First-principles data

HISS gives PtCoRh4Al6 (Amm2) (remark: doubtful: it includes the strain energy of another functional's geometry) an energy of mixing from PtCo5Al6 and PtRh5Al6 in the Cmmm structure of 46.73 meV/atom.